First-principles data

## Cl on O's site in amorphous In-Zn oxide (In:Zn = 2:1), mean over sites
DD-PBE0 results
remark: a learned potential made the glass; not checked against measurements; the sites that gave a value needn't be typical
ΔE for filling V_O with ½Cl2 (q = 0 → +1, E_F = E_CBM, negative if favorable): -1.74 eV

## LaF3 (0001) surface, ligand transfer F* + SiCl4 → Cl* + SiFCl3, which hands Cl to a top La atom (originally bonded to 9 F; already with 1 Cl in place of as many F), in-plane supercell area: 1.33 nm2
HSE06-D3(BJ)//r2SCAN+rVV10 results
remark: not checked against measurements
reactant adsorption energy before reaction (negative means binding): -0.76 eV